Calculated properties

We ran r2SCAN+D4 on tetragonal ordered Cd0.5Zn0.5Cl2 in #82 and found that its V/N is 26.9 Å³ per atom.

We ran r²SCAN on monoclinic Cd(SeCN)2 (cadmium selenocyanate) in #14 and found that its εs is 15.1.